[B2GP-PLYP-D3(BJ)//ωB97X-D3(BJ)] the gas-phase dissociative electron attachment e⁻ + Al(nPr)Cl → AlCl⁻ + nPr (remark: not checked against measurements): 0 K thermochemical threshold energy = 1.18 eV
[CCSD(T)//ωB97X-D3(BJ)] gas-phase dissociative ionization e⁻ + MePO3H2 → CH3PO2OH⁺ (rearranged) + H + 2 e⁻, parent molecule: methylphosphonic acid (remark: not checked against measurements): 0 K thermochemical threshold energy = 12.63 eV
[B2GP-PLYP-D3(BJ)//ωB97X-D3(BJ)] gas-phase ion-pair formation e⁻ + GeMe3(SiCl3) → GeMe3⁺ + SiCl3⁻ + e⁻ (remark: not checked against measurements): 0 K thermochemical threshold energy = 6.80 eV
[ωB97M-V//ωB97X-D3(BJ)] the gas-phase ion-pair formation e⁻ + TeHCl → TeH⁺ + Cl⁻ + e⁻ (remark: not checked against measurements): 0 K thermochemical threshold energy = 7.94 eV
[CCSD(T)//ωB97X-D3(BJ)] gas-phase dissociative ionization e⁻ + nOctSH → CH3CH2CH2CH2CH2CH2CH2CHSH + H⁺ + 2 e⁻, parent molecule: 1-octanethiol (remark: not checked against measurements): 0 K thermochemical threshold energy = 17.57 eV
[r2SCAN-D4//ωB97X-D3(BJ)] gas-phase dissociative electron attachment e⁻ + Mo(iPrCp)H → MoH + iPrCp⁻ (remark: not checked against measurements; a ground state's spin is unsure): 0 K thermochemical threshold energy = 1.14 eV
[ωB97M-V//ωB97X-D3(BJ)] gas-phase dissociative ionization e⁻ + SiPh → Si⁺ + Ph + 2 e⁻ (remark: not checked against measurements): 0 K thermochemical threshold energy = 11.48 eV
[ωB97M-V//ωB97X-D3(BJ)] dissociative (e,2e) reaction of gas-phase GaCl₂Br leading to neutral GaClBr and the Cl⁺ ion (remark: not checked against measurements): 0 K thermochemical threshold energy = 17.05 eV
[CCSD(T)//ωB97X-D3(BJ)] dissociation of an isolated MoF₃(NH₂) molecule into MoF₂(NH₂) and F⁻ upon capture of a free electron (remark: not checked against measurements): 0 K thermochemical threshold energy = 1.18 eV
[PBE0-D3(BJ)//ωB97X-D3(BJ)] dissociative (e,2e) reaction of gas-phase C₂F₅COF leading to neutral CF₂CF₂CFO and the F⁺ ion, parent molecule: pentafluoropropionyl fluoride: 0 K thermochemical threshold energy = 22.55 eV
[r2SCAN-D4//ωB97X-D3(BJ)] gas-phase dissociative ionization e⁻ + AlCpMe2 → AlMe2 + Cp⁺ + 2 e⁻ (remark: not checked against measurements): 0 K thermochemical threshold energy = 11.43 eV
[r2SCAN-D4//ωB97X-D3(BJ)] gas-phase dissociative ionization e⁻ + Mg(NMe2)(OH) → Mg(OH) + NMe2⁺ + 2 e⁻ (remark: not checked against measurements; a ground state's spin is unsure; the ion is taken intact, though it has a lower isomer): 0 K thermochemical threshold energy = 11.15 eV
[CCSD(T)//ωB97X-D3(BJ)] gas-phase dissociative ionization e⁻ + AsH(iPr) → AsH⁺ + iPr + 2 e⁻ (remark: not checked against measurements): 0 K thermochemical threshold energy = 11.81 eV
[B2GP-PLYP-D3(BJ)//ωB97X-D3(BJ)] the gas-phase dissociative ionization e⁻ + EtC≡CEt → CH3CH2CCCH2 + CH3⁺ + 2 e⁻, parent molecule: 3-hexyne (remark: this method's mean absolute error is over its lab check's limit): 0 K thermochemical threshold energy = 12.98 eV
[PBE0-D3(BJ)//ωB97X-D3(BJ)] dissociative (e,2e) ionization of gas-phase Si(NSi₂H₆) to Si⁺ and neutral NSi₂H₆ (remark: not checked against measurements): 0 K thermochemical threshold energy = 12.64 eV
[B2GP-PLYP-D3(BJ)//ωB97X-D3(BJ)] the gas-phase dissociative electron attachment e⁻ + GaCl2(NH2) → GaCl(NH2) + Cl⁻ (remark: not checked against measurements): 0 K thermochemical threshold energy = 0.81 eV
[r2SCAN-D4//ωB97X-D3(BJ)] the gas-phase dissociative ionization e⁻ + Mo(PF3) → Mo⁺ + PF3 + 2 e⁻ (remark: not checked against measurements; a ground state's spin is unsure): 0 K thermochemical threshold energy = 7.66 eV
[r2SCAN-D4//ωB97X-D3(BJ)] the gas-phase dissociative electron attachment e⁻ + MgH(OiPr) → MgH⁻ + OiPr (remark: not checked against measurements): 0 K thermochemical threshold energy = 3.23 eV
[PBE0-D3(BJ)//ωB97X-D3(BJ)] gas-phase dissociative electron attachment e⁻ + SnMe(SiH3) → SnMe⁻ + SiH3 (remark: not checked against measurements): 0 K thermochemical threshold energy = 1.23 eV
[B2GP-PLYP-D3(BJ)//ωB97X-D3(BJ)] gas-phase dissociative electron attachment e⁻ + ZnMe(OEt) → Zn(OEt)⁻ + CH3 (remark: not checked against measurements): 0 K thermochemical threshold energy = 1.50 eV
[r2SCAN-D4//ωB97X-D3(BJ)] gas-phase dissociative electron attachment e⁻ + Ir(acac)3 → Ir(acac)2 + acac⁻, acac: acetylacetonato (remark: not checked against measurements): 0 K thermochemical threshold energy = 0.67 eV
[r2SCAN-D4//ωB97X-D3(BJ)] gas-phase ion-pair formation e⁻ + GaH(NMe2) → Ga(NMe2)⁺ + H⁻ + e⁻ (remark: not checked against measurements): 0 K thermochemical threshold energy = 8.10 eV
[PBE0-D3(BJ)//ωB97X-D3(BJ)] gas-phase ion-pair formation e⁻ + Ru(chd)(CO) → Ru(chd)⁻ + CO⁺ + e⁻, chd: 1,3-cyclohexadiene (remark: not checked against measurements): 0 K thermochemical threshold energy = 16.04 eV
[r2SCAN-D4//ωB97X-D3(BJ)] dissociation of an isolated PF₂Cl molecule into PFCl and F⁻ upon capture of a free electron (remark: not checked against measurements): 0 K thermochemical threshold energy = 1.92 eV
[PBE0-D3(BJ)//ωB97X-D3(BJ)] gas-phase dissociative electron attachment e⁻ + InMe(NCO) → In(NCO)⁻ + CH3 (remark: not checked against measurements): 0 K thermochemical threshold energy = 0.01 eV
[CCSD(T)//ωB97X-D3(BJ)] gas-phase dissociative electron attachment e⁻ + MeSO3H → SO2(OH)⁻ + CH3, parent molecule: methanesulfonic acid (remark: not checked against measurements): 0 K thermochemical threshold energy = 0.03 eV
[CCSD(T)//ωB97X-D3(BJ)] the gas-phase ion-pair formation e⁻ + SnH3(OMe) → SnH3⁻ + OCH3⁺ (rearranged) + e⁻ (remark: not checked against measurements): 0 K thermochemical threshold energy = 8.61 eV
[CCSD(T)//ωB97X-D3(BJ)] the gas-phase dissociative electron attachment e⁻ + BF(NH2)2 → BF(NH2) + NH2⁻ (remark: not checked against measurements): 0 K thermochemical threshold energy = 4.82 eV
[r2SCAN-D4//ωB97X-D3(BJ)] gas-phase dissociative electron attachment e⁻ + (CF3CO)2O → CF3C(O)OCO⁻ (as loosely held pieces) + CF3, parent molecule: trifluoroacetic anhydride (remark: not checked against measurements): 0 K thermochemical threshold energy = -0.32 eV
[CCSD(T)//ωB97X-D3(BJ)] dissociation of an isolated TaClBr molecule into TaBr and Cl⁻ upon capture of a free electron (remark: not checked against measurements; includes a large, rough spin-orbit shift; a ground state's spin is unsure): 0 K thermochemical threshold energy = 1.53 eV
[PBE0-D3(BJ)//ωB97X-D3(BJ)] gas-phase dissociative electron attachment e⁻ + PH(iPr) → PH + iPr⁻ (remark: not checked against measurements): 0 K thermochemical threshold energy = 3.00 eV
[CCSD(T)//ωB97X-D3(BJ)] dissociative (e,2e) reaction of gas-phase SiHCl₂Br leading to neutral SiHCl₂ and the Br⁺ ion (remark: not checked against measurements): 0 K thermochemical threshold energy = 15.63 eV